Computed values

HSE06 on r²SCAN geometries predicts that an O atom (bonded to 1 Ga and 2 Zn; 3.34 Å from the defect) at interstitial H (charge +1; as a hydroxyl; nearest metals Zn at 2.4 Å, Zn at 2.4 Å, In at 2.6 Å, Zn at 2.7 Å and In at 2.9 Å) in amorphous InGaZnO4 generated with a cooling rate of 3 K/ps (remark: such values missed their lab check; a learned potential made the glass) has a quadrupole coupling C_Q of ¹⁷O of 5.29 MHz.